First-principles data

Within PBEsol on r²SCAN+rVV10 geometries, a free-standing (001) slab of tetragonal (P42/nmc) HfO₂ with 6 cation layers (indexed on a 3.6 × 3.6 × 5.2 Å cell, at +1.5% biaxial strain, bare) (remark: not checked against measurements) is found to have an energy of the bulk counterpart under the same strain above the strain-free bulk P21/c phase of 162.0 meV per cation.

a free-standing (101) slab of tetragonal (P42/nmc) ZrO₂ with 5 cation layers (indexed on a 3.6 × 3.6 × 5.2 Å cell, at +3% biaxial strain, bare) was studied in PBEsol on r²SCAN+rVV10 geometries (remark: not checked against measurements), where its energy of the bulk counterpart under the same strain above the strain-free bulk P21/c phase equals 124.1 meV per cation.